First-principles data

compound & case & method & remark & activation energy for migration of the Ga–vacancy pair on Cu sites along [-101] [eV] & activation energy for migration of the Ga–vacancy pair on Cu sites along [1-21] [eV] \\
\hline
Ga diffusion along the coincidence interface of Cu(111) with N-terminated WC-type TaN(0001) & 4:3 surface unit cells, twist angle 30°, in-plane strain in TaN of -0.6% and -0.6% & r2SCAN & this method missed its lab check; an idealized interface & 0.70 & 0.70 \\